DFT results

| compound | space group | method | permittivity at 633 nm (ε1) | permittivity at 633 nm (ε2) |
|---|---|---|---|---|
| AuBi2In6 | P2/m, no. 10 | r²SCAN+rVV10 | -15 | 32 |
| AgAu2Ta | P4/mmm, no. 123 | DFT-r2SCAN | -11 | 15 |
| ScZrCu10 | Pmmm | DFT-r2SCAN | -6.7 | 16 |
| ZrAgZnIn | Pmmm | DFT-r2SCAN | 2.9 | 11 |
| NiScZn3 | Pm-3m, no. 221 | DFT-r2SCAN | -11 | 14 |
| Au4Mg5Rh | P4/mmm, no. 123 | DFT-r2SCAN | -24 | 15 |
| Ir6RhTi | Fm-3m, no. 225 | DFT-r2SCAN | -12 | 45 |
| Sc3HfAu4 | R-3m | DFT-r2SCAN | -2.5 | 7.2 |
| Au4Cu4Ga | I4/mmm, no. 139 | DFT-r2SCAN | -12 | 6.2 |
| Ga6In | P4/nbm, no. 125 | DFT-r2SCAN | -49 | 35 |
| CdPtSr | Pnma, no. 62 | DFT-r2SCAN | -2.5 | 14 |
| BiGaSr | Pnma, no. 62 | r²SCAN+rVV10 | 9.6 | 18 |
| ScTi2AlC | P4/mmm | DFT-r2SCAN | 12 | 23 |
| Ag2Au4Zn5 | P2/m, no. 10 | DFT-r2SCAN | -20 | 16 |
| FeGaMg | P4/nmm, no. 129 | DFT-r2SCAN | -4.7 | 16 |
| BPt | P-1, no. 2 | DFT-r2SCAN | 16 | 16 |
| Ga2Pt2YZn | P-3m1, no. 164 | DFT-r2SCAN | -7.7 | 9.5 |
| ordered W0.75Mo0.25 | Fm-3m, no. 225 | DFT-r2SCAN | 3.3 | 26 |
| Sc2Pd4Sn3 | P-3m1 | DFT-r2SCAN | -2.6 | 14 |
| AsGaNi2 | P21/c, no. 14 | DFT-r2SCAN | -0.45 | 21 |
| Al2Pt7Sr3 | R-3m, no. 166 | DFT-r2SCAN | -4.4 | 17 |
| Ag4AuIn | Cmmm, no. 65 | DFT-r2SCAN | -18 | 7.0 |
| Ag2Pt3 | I4/mmm, no. 139 | DFT-r2SCAN | -14 | 19 |
| Ag2Br7Cs2Rb | I4/mmm, no. 139 | r²SCAN+rVV10 | 0.19 | 1.1 |
| Ga2LaNi | R-3m, no. 166 | DFT-r2SCAN | -1.2 | 12 |
| AuBa6Zn5 | Cmmm, no. 65 | DFT-r2SCAN | -1.8 | 11 |
| Au6ScY5 | Immm, no. 71 | DFT-r2SCAN | -3.3 | 6.9 |
| ordered Hf0.25Zr0.75Rh | P4/mmm, no. 123 | DFT-r2SCAN | -3.1 | 9.9 |
| Ga3ScY | Cmcm, no. 63 | DFT-r2SCAN | -1.8 | 16 |
| PdPtZn4 | C2/m | DFT-r2SCAN | -10 | 8.8 |
| CSc3Si | P4/mbm, no. 127 | DFT-r2SCAN | 8.7 | 16 |
| V5Mo4 | I4/mmm | DFT-r2SCAN | -0.55 | 29 |